Calculated properties

Within r2SCAN meta-GGA, Mo₇Al₆B₂₈ (P6/m) is found to have a formation energy per atom of -0.19 eV per atom.
The (001) surface of V2O4(SeO3) (P212121) was studied in r2SCAN meta-GGA, where its surface formation energy equals 0.11 J m-2.
GeAs₂Te₅ (Pnma) was studied in DFT (PBEsol), where its theoretical bandgap energy equals 0.00 eV.
CaLu₂HfSe₆ (C2) was studied in r2SCAN meta-GGA, where its volumetric mass density equals 6.35 g/cm^3, its E_hull (compound itself excluded from the hull) equals 68 meV/atom and its cohesive energy per atom equals 5.14 eV per atom.
Within r2SCAN+rVV10, CuPTe₂ (C2/c) is found to have a volumetric mass density of 5.51 g/cm^3, a cohesive energy per atom of 3.17 eV per atom and an electronic DOS g(E_F) of 0.023 per eV per atom.
Within r2SCAN+rVV10, AlTe (P2/m) is found to have a volume of 32.4 A^3/atom.
Within r2SCAN meta-GGA, KNa₃Al₄Te₆ (C2/m) is found to have a modulus of rigidity of 14 GPa and an elastic modulus of 36 GPa.
CuZn₂AlSe₄ (I-42m) was studied in r2SCAN+rVV10, where its net spin moment equals 0.00 μB/atom.
Within r2SCAN+rVV10, Li₁₆Zn₈Al₁₆Se₃₇S₂ (P1) is found to have a formation energy per atom of -1.13 eV per atom.
Experimentally, TeO2 (P41212) has a bulk modulus of 46 GPa. Within r2SCAN+rVV10, TeO₂ (I4₁/a) is found to have a K_0 of 43 GPa.
Within r2SCAN+rVV10, V₃F₁₄ (P2₁/c) is found to have a formation energy per atom of -3.00 eV per atom.
Within HSE06 hybrid DFT, Ca₄ReN₄ (P-1) is found to have a theoretical minimum direct band gap of 0.81 eV.
Within the study of adsorption in HSE06 (starting from r2SCAN's structures), the (100) MgMo₉Zn₇Al₁₈Ge surface (P1) (remark: on one of two sides that nearly tie) is found to have a ΔE_H* (HSE06) of -0.71 eV and a difference in adsorption energies (H minus N) at the HSE06 level of 0.96 eV.
the (001) CsLaCu₂OI₄ surface (P2/m) (alternate slab termination) was studied in DFT (PBEsol), where its surface formation energy equals 0.03 J m-2.
NaLiSc₂Te₄ (P3m1) was studied in r2SCAN+rVV10, where its formation energy per atom equals -1.36 eV per atom.
monoclinic Cu₂GeS₃ (Cc) was studied in an optimally tuned hybrid (PBE-based), where its tuned percentage of short-range HF exchange equals 23.7 % and its second central moment of the Wannier function used in the tuning procedure equals 3.32 Å².
HfZrC (Imma) was studied in r2SCAN meta-GGA, where its volumetric mass density equals 9.20 g/cm^3, its E_hull (compound itself excluded from the hull) equals 11 meV/atom, its cohesive energy per atom equals 7.31 eV per atom and its electronic DOS g(E_F) equals 0.31 per eV per atom.
Within r2SCAN meta-GGA, the (001) Ti₂ReAl surface (Pmma) is found to have a surface formation energy of 1.90 J m-2.
Li₂CdAs₄O₁₂ (R-3) was studied in r2SCAN+rVV10, where its modulus of rigidity equals 56 GPa and its elastic modulus equals 147 GPa.
Pd₃Te₂ (R32) was studied in DFT (PBEsol), where its formation energy per atom equals -0.39 eV per atom.
Within r2SCAN meta-GGA, Ti₂CuHg (P4/nmm) is found to have a modulus of rigidity of 50 GPa and an elastic modulus of 133 GPa.
The (110) surface of Rh9As8 (Fm-3m) was studied in r2SCAN+rVV10, where its surface formation energy equals 1.12 J m-2.
Within r2SCAN+rVV10, Rb₄Mg₂S₅ (P1) is found to have a formation energy per atom of -1.36 eV per atom.
Within r2SCAN meta-GGA, PrIr₄Hg₂B₂ (P6/mmm) is found to have a volumetric mass density of 14.78 g/cm^3, an E_hull (compound itself excluded from the hull) of 48 meV/atom and an electronic DOS g(E_F) of 0.36 per eV per atom.
Within r2SCAN meta-GGA, the (100) PtCd surface (P2₁3) (remark: perhaps lowered by a distortion) is found to have a surface formation energy of 0.94 J m-2.
Within r2SCAN+rVV10, Ba2PdH4 (I4/mmm) is found to have a volume of 17.4 A^3/atom.
V₃O₇ (Pmma) was studied in r2SCAN meta-GGA, where its volume equals 12.3 A^3/atom.
B on Si's site in BaGeSi5N8 (Cm) was studied in derived from HSE06, and from the study of a defect (r2SCAN, against HSE06's band edges), where its distance from the dopant's acceptor transition level to the nearer of the VBM and CBM equals 1.63 eV.
CaHgSn₂As₂ (P-3m1) was studied in r2SCAN+rVV10 (remark: with spin-orbit coupling), where its E_hull (compound itself excluded from the hull) equals 41 meV/atom.
the (012) MgFe₅O₉ surface (P-1) (on: anion) was studied in r2SCAN+U, where its adsorption energy of atomic hydrogen on a surface anion equals -2.32 eV.
Rh7Au5Be10 (R-3m) was studied in r2SCAN meta-GGA, where its K_0 equals 179 GPa.
Within r2SCAN+rVV10, Hf₂CI₂ (C2/m) (spin polarization neglected) is found to have a volume of 23.7 A^3/atom.